With GGA-PBEsol, we obtain for Sr3Sc2ZrO9 (P-3m1) a volume of 13.8 Å³/atom.
With r²SCAN, we obtain for Sn3Si4C5 (P3m1) a volume of 15.6 Å³/atom.
With r²SCAN, we obtain for CaLaAuZn (F-43m) a volume of 25.2 Å³/atom.
Calculations on tetragonal Cu3MoTi4 (P4/mmm, no. 123) (-0.8% uniaxial strain along [100]) with GGA-PBEsol yield a volume of 14.4 Å³/atom.
Calculations on tetragonal BiBa4Te2Br (I4/mmm, no. 139) with GGA-PBEsol yield a volume of 41.5 Å³/atom.
Calculations on orthorhombic ordered MgS0.25Se0.75 (Amm2, no. 38) (+1.2% biaxial strain in the (001) plane) with HSE yield a volume of 25.5 Å³/atom.
With MACE-MPA-0 (machine-learned potential), we obtain for orthorhombic MgGeS3 (Pnma, no. 62) a volume of 18.7 Å³/atom.
Calculations on orthorhombic SnPb2S3 (Pmmn, no. 59) (-1% biaxial strain in the (001) plane) with GGA-PBEsol yield a volume of 24.6 Å³/atom.
Calculations on rhombohedral W2ZnNd2Pb2O12 (R-3, no. 148) with GGA-PBEsol yield a volume of 12.7 Å³/atom.
Calculations on NdNi4Cu (Cmmm) (+1.5% biaxial strain in the (001) plane) with GGA-PBEsol yield a volume of 13.7 Å³/atom.
Calculations on NiAg5In4 (C2/m) (-1.2% biaxial strain in the (001) plane) with HSEsol yield a volume of 19.7 Å³/atom.
Calculations on rhombohedral ordered Cd0.2Hg0.6Mg0.2Te (R3m, no. 160) (at 3 GPa) with SevenNet-l3i5+D3(BJ) (machine-learned potential) yield a volume of 32.4 Å³/atom.